DFT (r2SCAN) gives GaPt$_{2}$ [#62] a formation energy from the elements of -0.58 eV atom⁻¹. DFT (r2SCAN) gives Sn$_{2}$AgY [#123] a formation energy from the elements of -0.43 eV atom⁻¹. r2SCAN+rVV10 gives HfK$_{2}$RbCsO$_{4}$ [#46] a formation energy from the elements of -2.23 eV atom⁻¹. DFT (r2SCAN) predicts that Tm2Rh3Ge [R-3m] has a formation energy from the elements of -1.00 eV atom⁻¹. DFT (r2SCAN) predicts that SnIn$_{2}$Pd$_{2}$Rh$_{4}$Mn$_{3}$ [#59] has a formation energy from the elements of -0.54 eV atom⁻¹. r2SCAN+rVV10 predicts that digallium trisulfide [#82] has a formation energy from the elements of -0.80 eV atom⁻¹. Measurements on Ga2S3 (Cc) find a formation enthalpy of -122.8 kcal/mol, or -1.065 eV/atom (298 K). DFT (r2SCAN) predicts that Ti$_{2}$CSb [#166] has a formation energy from the elements of -0.72 eV atom⁻¹. DFT (r2SCAN) gives PaCsAs$_{2}$ [#194] a formation energy from the elements of -1.01 eV atom⁻¹. DFT (r2SCAN) predicts that AlGa$_{7}$InCu$_{3}$As$_{6}$S$_{6}$ [#25] has a formation energy from the elements of -0.59 eV atom⁻¹. DFT (r2SCAN) predicts that Nb$_{2}$Y$_{3}$Si$_{3}$ [#193] has a formation energy from the elements of -0.66 eV atom⁻¹. DFT (r2SCAN) gives VLiB$_{3}$ [#166] a formation energy from the elements of -0.57 eV atom⁻¹. DFT (r2SCAN) gives Sc7O6N3 [P-31m] a formation energy from the elements of -3.11 eV atom⁻¹.